Calculated properties

compound  symmetry  case  method  remark  result
gaseous NiCl2(NHMe2)  -  -  PBE0-D3(BJ)  -  energy of the broken-symmetry singlet relative to the triplet 38.6 kJ/mol
Si–Ge bond oxidation in SiH(GeH3)(OH)-GeH3 (SiGe cluster model) by aqueous H2O2  -  reactants plus 3 explicit H2O, etchant conc. 1 M, multistep oxidative route  r2SCAN-D4/SMD//B3LYP-D4  this method missed its lab check  Gibbs energy of the reactant complex relative to the separated reactants (25 °C) 19.2 kJ/mol; Gibbs energy of the first intermediate relative to the separated reactants (adduct, 25 °C) 61.1 kJ/mol; Gibbs energy of the second intermediate relative to the separated reactants (adduct, 25 °C) 39.6 kJ/mol; Gibbs energy of the third transition state relative to the separated reactants (Ge-O forms, Si-Ge breaks, O-O breaks and H transfer, 25 °C) 48.4 kJ/mol; Gibbs energy of the product complex relative to the separated reactants (25 °C) -431.0 kJ/mol
the aqueous cleavage of the Si-Si bond of SiF3-SiH3 (a cluster model of silicon) by F⁻  -  3 further explicit waters, etchant at 1 mol/L, associative path  ωB97M-V/SMD//B3LYP-D4  this method missed its lab check  electronic energy of the reactant complex relative to the separated reactants -27.7 kJ/mol; electronic energy of the first intermediate relative to the separated reactants (adduct) -92.0 kJ/mol; electronic energy of the second transition state relative to the separated reactants (Si-O forms) -79.3 kJ/mol; electronic energy of the second intermediate relative to the separated reactants (adduct) -89.7 kJ/mol; electronic energy of the third transition state relative to the separated reactants (Si-Si breaks and 2 H transfers) -16.5 kJ/mol; electronic energy of the product complex relative to the separated reactants -204.5 kJ/mol
H-saturated Ge(100)-(2×1) dimer surface, one H per dimer atom  -  reaction Ge-H* + Hf(NEtMe)4 → Ge-Hf(NEtMe)3* + HNEtMe (ligand exchange on a hydrogen-ended surface), 1.28 nm² simulation cell  ωB97M-V//r2SCAN+rVV10  not checked against measurements; a lower path may exist  activation barrier (from the adsorbed state) 0.58 eV; transition-state energy (relative to the separated reactants) -0.42 eV; reverse barrier (from the adsorbed products) 0.73 eV; overall barrier (largest rise from any state to a later one, desorption included) 0.58 eV
(Mg, Si)-codoped w-AlN with Mg on 8.33% and Si on 8.33% of cation sites  -  (0001) thin film under -1% biaxial strain, one quasirandom Al40Mg4Si4N48 supercell  r2SCAN+rVV10  -  density 3.300 g/cm³; effective polar phonon frequency (perpendicular to c) 681 cm-1; effective polar phonon frequency (along c) 626 cm-1
gas-phase dissociative ionization e⁻ + SiF2(NEtMe) → SiF2⁺ + NEtMe + 2 e⁻  -  -  r2SCAN-D4//ωB97X-D3(BJ)  not checked against measurements  thermochemical threshold energy at 0 K 12.59 eV
gaseous Ca(O2CH)  -  name: (formato)calcium  ωB97X-D3(BJ)  -  zero-point energy 0.631 eV; lowest harmonic wavenumber 207 cm-1; highest harmonic wavenumber 3043 cm-1
rhombohedral Sb2Te3  -  point defect Ru_Sb  hybrid DFT (HSE06)  this method missed its lab check  highest stable charge 0.00 e; lowest stable charge -1 e
gaseous Ir(hfac)  -  name: (hexafluoroacetylacetonato)iridium  B2GP-PLYP-D3(BJ)//ωB97X-D3(BJ)  not checked against measurements; spin-contaminated  vertical electron affinity 1.18 eV
non-crystalline In-Ga oxide of metal composition In:Ga = 1:1  -  In atom (bonded to 5 O at 2.09 to 2.31 Å), undefected host, quenched structure no. 2  r2SCAN with semicore states  such values missed their lab check, which had only other elements; a learned potential made the glass  quadrupole coupling C_Q of ¹¹⁵In -242 MHz
fourth transition state in the aqueous cleavage of the Y-O bond of Y(OH)2(H2O)-OSi(OH)3 (a cluster model of a silicate of Y) by HF2⁻  -  3 further explicit waters, etchant at 1 mol/L, a path on which the metal first binds the new group; at this point: Y-O breaks  B3LYP-D4/C-PCM  -  Y-O distance (bond to the leaving group) 3.471 Å; magnitude of the imaginary frequency 78 cm-1
zircon-type HfSiO4  -  point defect H_i, charge 0, spin 1/2, about C2 symmetry, nucleus: Hf with 8 O at 2.11 to 2.29 Å, 2.87 Å from the atom with the most spin, mean of 2 alike  PBEsol on HSE06 geometries  this charge is never the stable one  net spin on the atom (in its Voronoi cell) -0.001 electrons
the gas-phase ligand exchange MoO2Cl2 + Al(N(CH3)2)3 → MoO2(N(CH3)2)Cl + Al(N(CH3)2)2Cl  -  -  r2SCAN-D4//ωB97X-D3(BJ)  not checked against measurements  reaction enthalpy at 298 K -72.9 kJ/mol
antiferrodistortive SrTiO3  -  point defect V_Ti, charge -1, spin 1/2, about C1 symmetry, nucleus: Ti with 6 O at 1.78 to 2.39 Å, 3.39 Å from the atom with the most spin  r2SCAN on HSE06 geometries  this charge is never the stable one; the state is in doubt; some of the distortion may be the host's own; in a test radical the isotropic part was over 25% off the all-electron value  isotropic ⁴⁷Ti hyperfine coupling a 0.25 MHz; axial ⁴⁷Ti hyperfine coupling b (A∥ = a + 2b) -0.91 MHz
the gas-phase dissociative ionization e⁻ + MoMeCl → MoMe + Cl⁺ + 2 e⁻  -  -  r2SCAN-D4//ωB97X-D3(BJ)  not checked against measurements  thermochemical threshold energy at 0 K 17.08 eV
monoclinic HfO2  -  point defect F_O, 1×10²⁰ defects per cm³ on 3-coordinated O sites, each of charge +1, excluding phonon scattering by free carriers  HSE06 (partly with r2SCAN force constants) + T-matrix and Boltzmann transport  the same calculation in r2SCAN missed its lab check on dopants that give free carriers; the host's anharmonic force constants fit less well than usual  mean phonon-defect scattering rate from the mass change alone (1.5 THz) 0.00033 ns⁻¹; mean phonon-defect scattering rate from the mass change alone (2 THz) 0.0010 ns⁻¹; mean phonon-defect scattering rate from the mass change alone (3 THz) 0.0055 ns⁻¹; mean phonon-defect scattering rate from the mass change alone (4 THz) 0.042 ns⁻¹; mean phonon-defect scattering rate from the mass change alone (6 THz) 0.76 ns⁻¹; mean phonon-defect scattering rate from the mass change alone (8 THz) 9.4 ns⁻¹
clean (100) surface of TiN  -  tricarbonyl(trimethylenemethane)ruthenium adsorbed on a full inhibitor layer of pyrrole (bound by pyrrole → C4H4N* + ½ H2; 3.9 per nm²), less one molecule per cell,, 1.78 nm² periodic slab model  optB88-vdW//r2SCAN+rVV10  not checked against measurements; the inhibitors move aside, over an unknown barrier  molecular adsorption energy (negative if bound) -1.19 eV
cyclo[CCHCH(O)CHCH]* → CHCH(O)CHCHC* on W(110)  -  -  RPBE//rev-vdW-DF2  -  activation barrier from the adsorbed reactant 0.44 eV
methylated amorphous SiO2 with 2.8 × 10¹⁴ Si-CH3/cm² and 1.4 × 10¹⁴ OH/cm² (SiOCH model)  -  bis(cyclopentadienyl)ruthenium adsorbed, 1.45 nm² periodic slab model  r2SCAN+rVV10  one patch of a glass that a learned potential made; the slab may have a lower form  change in the cell's dipole moment on adsorption (positive if its positive end points outward) 0.13 e Å; zero-point correction to the adsorption energy 0.04 eV; harmonic entropy of adsorption (250 °C, 1 bar) -164 J/(mol K)
Si36O75H6 model of amorphous SiO2 with a 1:6 OH-to-Si ratio  -  reaction Si-OH + HF → Si-F + H2O of one molecule with one Si-OH bond, at one 1.62 Å bond picked for a low transition state, with the attacked Si bonded to 4 O, and the leaving O to 1 H and 1 Si at an angle of 118° to the bond, in the product  r2SCAN+rVV10  the glass is a bond-switching model  distance from the attacked Si to the molecule's F 1.59 Å
corundum-type Ga2O3  -  point defect Si_i, best-case growth conditions for incorporation, μ_Si = -2.39 eV with the elemental standard state as zero  r2SCAN with HSE06 band edges + a hydrogenic model with r2SCAN's band mass  a lower state may be missing; not checked against measurements  formation energy with Fermi level at valence band top (charge +1) 3.23 eV; formation energy with Fermi level at valence band top (charge 0) 7.85 eV
SiH2(NHtBu)2 adsorbed on β-Si3N4(0001) with 6.0 F and 6.0 NH per nm²  -  undissociated, 0.67 molecules/nm²  ωB97M-V//r2SCAN+rVV10  not checked against measurements  adsorption energy (negative if bound) -0.79 eV
alpha-Al2O3  No. 167  point defect Si_O, dopant-favourable growth limit, (Δμ_Si, Δμ_O) = (0, -5.51) eV with respect to the elements  r2SCAN with HSE06 band edges  not checked against measurements  formation energy with Fermi level at valence band top (charge +2) -0.66 eV; formation energy with Fermi level at valence band top (charge +1) 4.16 eV; formation energy with Fermi level at valence band top (charge 0) 9.21 eV; formation energy with Fermi level at valence band top (charge -1) 14.83 eV; formation energy with Fermi level at valence band top (charge -2) 21.60 eV
m-ZrO2 (P21/c) with Ce on 6.25% of cation sites, layered dopant ordering in contiguous cation planes normal to the polar-phase c axis  -  no applied stress or strain, modeled with a Zr30Ce2O64 cell  DFT (r2SCAN)  -  shortest edge of the pseudocubic cell 5.182 Å; middle edge of the pseudocubic cell 5.243 Å; longest edge of the pseudocubic cell 5.362 Å